DFT results

r2SCAN meta-GGA run on hexagonal Ba5Ga2Al3Ge in P-6m2, no. 187 finished: mean Bader atomic volume of barium = 30.1 Å^3, mean Bader atomic volume of gallium = 33.8 Å^3, mean Bader atomic volume of aluminum = 21.7 Å^3, mean Bader atomic volume of germanium = 52.0 Å^3
r2SCAN+rVV10 shifted to the HSE06 gap run on monoclinic RbCaZnBr5 in C2/c, no. 15 finished: direct absorption onset at α = 1 μm⁻¹ = 5.16 eV, calculated absorption threshold measured from the band-gap energy = 0.07 eV, direct absorption onset at α = 10 μm⁻¹ = 5.79 eV, direct contribution to the absorption coefficient at 589 nm = 0.00 per μm, ideal solar cell efficiency η (thickness L = 0.5 μm, direct absorption) = 0.0 %
r2SCAN+rVV10 run on monoclinic PtTiF6 in C2/m, no. 12 finished: titanium electric field gradient (V_zz) = -11.3 ×10²¹ V/m², EFG asymmetry parameter η at the Ti site = 0.08, Ti NQCC (absolute value) = 67.7 MHz, Ti NQR frequency ν_NQR (highest line) = 14.5 MHz
r2SCAN meta-GGA run on monoclinic Ti8GaSb2 in C2/m, no. 12 finished: product of resistivity and electron mean free path along the least favourable axis = 54.0 ×10⁻¹⁶ Ω m²
r2SCAN meta-GGA run on monoclinic Na3NbF7 in Cm, no. 8 finished: magnetic moment = 0.09 μB per atom
r2SCAN meta-GGA run on La3ON2 in Immm finished: mean Bader atomic volume of lanthanum = 20.3 Å^3, mean Bader atomic volume of oxygen = 14.5 Å^3, mean Bader atomic volume of nitrogen = 16.5 Å^3
r2SCAN meta-GGA run on MgCu4Sn-type NdMgNi4 finished: cell volume per atom = 14.5 Å^3/atom
r2SCAN meta-GGA run on monoclinic La2CoRu in P21/m, no. 11 (remark: metallic, and in good metals electrons carry most of the heat) finished: K/μ = 3.36, speed of sound (longitudinal) = 2.92 km s⁻¹, transverse sound velocity = 1.35 km s⁻¹, mean acoustic wave velocity = 1.52 km s⁻¹, Debye temperature T_D = 155 K, minimum lattice thermal conductivity κ_min = 0.37 W m-1 K-1
r2SCAN+rVV10 run on GeSe2 in Ibam finished: effective hole mass parallel to a = 1.3 m_0, hole effective mass along c = 1.6 m_0, hole eff. mass (b direction) = 1.7 m_0
r2SCAN meta-GGA run on rhombohedral YCoNi2Ga4 in R-3m, no. 166 finished: plasma energy = 3.52 eV, Fermi-surface rms average of v_F = 4.11 ×10⁵ m/s, ρλ = 17.4 ×10⁻¹⁶ Ω m², lowest Drude plasma frequency = 2.25 eV, Drude plasma energy (maximum over directions) = 4.01 eV, electrical resistivity times electron mean free path (ρ·λ) for transport along the best axis = 13.9 ×10⁻¹⁶ Ω m²
r2SCAN+rVV10 run on rhombohedral Sn2SbTe in R-3m, no. 166, 119Sn Mössbauer spectrum finished: δ_IS (Sn, rel. to CaSnO3 or SnO2) = 2.89 mm/s, quadrupole splitting (QS) at the Sn site = -0.12 mm/s, tin electric field gradient (V_zz) = 1.45 ×10²¹ V/m², EFG asymmetry parameter η at the Sn site = 0.00
r2SCAN+rVV10 run on monoclinic NaTlCuI3 in P21/m, no. 11 finished: copper electric field gradient (V_zz) = -0.74 ×10²¹ V/m², EFG asymmetry parameter η at the Cu site = 0.31, Cu NQCC (absolute value) = 3.92 MHz, Cu NQR frequency ν_NQR (highest line) = 1.99 MHz
HSE06 hybrid DFT run on orthorhombic Ca2CuCoN2 in Pmmm, no. 47 finished: calculated energy gap = 1.26 eV
HSE06 hybrid DFT run on triclinic C12H14Cl2N2Pd in P-1, no. 2 finished: calculated energy gap = 4.08 eV
r2SCAN+rVV10 run on monoclinic Ba6Sb2NSe in P21/c, no. 14 finished: mean atoms-in-molecules (AIM) charge on Ba = 1.21 e, mean atoms-in-molecules (AIM) charge on Sb = -1.96 e, mean atoms-in-molecules (AIM) charge on N = -1.89 e, mean atoms-in-molecules (AIM) charge on Se = -1.49 e
r2SCAN+U run on monoclinic Sr4VMoO8 in C2/m, no. 12 finished: electron effective mass for density of states calculations = 5.5 m_0, effective density of states in the conduction band at 300 K = 3.2e+20 per cm³, E(next same-spin CB) − E(lowest CB) = 0.00 eV, hole mass = 2.9 m_0, DOS effective mass m*_DOS (holes) = 7.7 m_0, valence-band effective DOS at 300 K = 5.3e+20 per cm³